First-principles data

Crystal & Space group & Functional & Density of states within about 0.2 eV of the Fermi level [states/eV per atom] \\
\hline
Al$_4$As$_3$ & R-3m, rhombohedral & DFT (r2SCAN) & 0.234 \\